Calculations on a surface Si atom (bonded to 3 Si, and to C of the adsorbate; 0.1 Å above the adsorbate-free surface's top heavy atom) beside reacted C2H4 (turned into C2H5 (with H from the slab, on Si)) on H-terminated Si(111) (one H per top-layer Si atom) (coverage 0.87 per nm²) with r2SCAN ΔSCF on r2SCAN+rVV10 geometries (remark: other products may be lower) yield a binding energy E<sub>b</sub> of the silicon 2p3/2 level with respect to the vacuum level of the surface without adsorbates (calibrated to one measured line) of 104.10 eV, a Si 2p3/2 relative binding energy (substrate line set to zero) of 0.11 eV, a Si 2p3/2 initial-state shift vs. the substrate line of -0.12 eV and a final-state relaxation term in BE(Si 2p3/2) − BE(substrate Si 2p3/2) of 0.23 eV.